Crystal; System; Theory; Remark; Molecular adsorption energy (negative if bound) [eV]
a-Al2O3 (7.2 OH/nm²); "trimethylaluminium adsorbed on a full inhibitor layer of aniline (bound by aniline + OH* → C6H6N* + H2O; 4.5 per nm²), less one molecule per cell,, 1.11 nm² of surface per supercell"; r²SCAN+rVV10; "not checked against measurements; one patch of a glass that a learned potential made; the slab has a lower form"; -1.01
TiN(100) (clean surface); "RuO4 adsorbed on a full inhibitor layer of ethanethiol (bound by EtSH → C2H5S* + ½ H2; 5.0 per nm²), less one molecule per cell,, 1.78 nm² of surface per supercell"; r²SCAN+rVV10; not checked against measurements; -6.78
methylated a-SiO2 representing SiOCH, with surface densities of 2.8 nm⁻² for Si-CH3 and 1.4 nm⁻² for OH; CF3C2H4SH adsorbed, 1.45 nm² of surface per supercell; HSE06-D3(BJ)//r²SCAN+rVV10; "not checked against measurements; one patch of a glass that a learned potential made; the slab may have a lower form"; -0.74
m-ZrO2(-111) hydroxylated with 4.5 bridging OH nm⁻²; MoO2Cl2 adsorbed, 1.33 nm² of surface per supercell; ωB97M-V//r²SCAN+rVV10; "not checked against measurements; includes a rearrangement of the surface"; -2.69
a-HfO2 (6.7 OH/nm²); "tetrakis(dimethylamido)hafnium adsorbed on a full inhibitor layer of pivalic acid (bound by tBuCOOH + OH* → C5H9O2* + H2O; 3.3 per nm²), less one molecule per cell,, 1.19 nm² of surface per supercell"; rev-vdW-DF2//r²SCAN+rVV10; "not checked against measurements; one patch of a glass that a learned potential made"; -0.83
clean copper (111) surface; "dichlorobis(cyclopentadienyl)hafnium adsorbed on a full inhibitor layer of acetic acid (bound by AcOH → C2H3O2* + ½ H2; 6.7 per nm²), less one molecule per cell,, 1.48 nm² of surface per supercell"; optB88-vdW//r²SCAN+rVV10; "not checked against measurements; the inhibitors move aside, over an unknown barrier"; -0.78
clean ruthenium (0001) surface; "HfCl4 adsorbed on a full inhibitor layer of ethanethiol (bound by EtSH → C2H5S* + ½ H2; 6.3 per nm²), 1.57 nm² of surface per supercell"; rev-vdW-DF2//r²SCAN+rVV10; not checked against measurements; -0.27
a-TiO2 (4.1 OH/nm²); "bis(ethylcyclopentadienyl)ruthenium adsorbed on a full inhibitor layer of acetic acid (bound by AcOH + OH* → C2H3O2* + H2O; 4.1 per nm²), 1.46 nm² of surface per supercell"; HSE06-D3(BJ)//r²SCAN+rVV10; "not checked against measurements; one patch of a glass that a learned potential made"; -1.14
clean tungsten (110) surface; "bis(tert-butylimido)bis(dimethylamido)molybdenum adsorbed on a full inhibitor layer of aniline (bound by aniline → C6H6N* + ½ H2; 2.0 per nm²), 1.48 nm² of surface per supercell"; r²SCAN+rVV10; not checked against measurements; -1.16
amorphous Si3N4 surface with 4.3 NH2 nm⁻² and 4.3 NH nm⁻²; "HfCl4 adsorbed on a full inhibitor layer of benzotriazole (bound by benzotriazole + NH2* → C6H4N3* + NH3; 3.4 per nm²), less one molecule per cell,, 1.16 nm² of surface per supercell"; optB88-vdW//r²SCAN+rVV10; "not checked against measurements; one patch of a glass that a learned potential made; the slab has a lower form"; -1.39